Computed values

With DFT (PBE), we obtain for CrV₂CSi in No. 63 an enthalpy of formation of -0.43 eV per atom.